Q: What does transition-state theory on optB88-vdW//r²SCAN+rVV10 give for bis(ethylbenzene)molybdenum adsorbed on a full inhibitor layer of 3-hexyne (bound by hexyne → C6H9* + ½ H2; 2.8 per nm²) on bare TiN(100) (1.78 nm² cell, gas at 10 Pa) (remark: not checked against measurements; a structure isn't fully relaxed; its electronic state is in doubt; with estimated vibrations)?
A: The log10 of the equilibrium fractional coverage by the intact molecule at 250 °C, ignoring reactions is -5.5.

Task: estimate the transition-state theory on r²SCAN+rVV10 result for phenylphosphonic acid adsorbed on clean (110) surface of molybdenum (at a gas pressure of 10 Pa, in a 1.12 nm² simulation cell).
Answer: log10 of the equilibrium fractional coverage by the intact molecule at 250 °C, ignoring reactions 0.0

Q: What does transition-state theory on rev-vdW-DF2//r²SCAN+rVV10 give for Mo(CO)6 adsorbed on a full inhibitor layer of butyl(dimethylamino)dimethylsilane (bound by SiMe2(nBu)(NMe2) + H* → SiC6H15* + C2H7N; 2.1 per nm²) on a-SiO2 with a surface OH coverage of 4.1 per nm² (at a gas pressure of 10 Pa, in a 1.45 nm² simulation cell) (remark: not checked against measurements; one patch of a glass that a learned potential made; the slab has a lower form; with estimated vibrations)?
A: The log10 of the equilibrium fractional coverage by the intact molecule at 250 °C, ignoring reactions is -9.6.

Q: What does transition-state theory on ωB97M-V//r²SCAN+rVV10 give for ethanol adsorbed on β-Si3N4(0001) with mixed OH/NH termination (6.0 and 6.0 groups per nm², respectively) (at a gas pressure of 10 Pa, in a 1.50 nm² simulation cell) (remark: not checked against measurements; the slab has a lower form)?
A: The log10 of the equilibrium fractional coverage by the intact molecule at 250 °C, ignoring reactions is -5.9.